First-principles data

ordered CdS0.25Se0.5Te0.25 [P3m1], In_Cd (next to 1 S and 3 Se), 1/16 substitution
functional: DFT (PBEsol)
energy of substitution: 0.69 eV

Y4ZnP4O [P-43m], Cl substituting for O, 1 in 4
functional: DFT (PBEsol)
energy of substitution: 4.25 eV